interstitial B in the coincidence interface between N-terminated WC-type TaN(0001) and Si-terminated CoSi₂(111), area per solute 0.86 nm², supercell with 7:12 surface cells, rotation angle 10.9°, in-plane strains in TaN of -2.2% and -2.2%; r²SCAN (remark: not checked against measurements; an idealized interface, with no sites tried inside the TaN; it's nearly two separate defects in one place; a lower structure may exist; the clean interface may be only metastable; on the faces it's nearly two separate defects; the conductor would break within itself first; the fracture surfaces are metastable); free-surface segregation energy from its most stable form, which pushes one Co off its site into an interstice, in bulk CoSi2 (negative if bound) (solute on the TaN fracture surface) -2.88 eV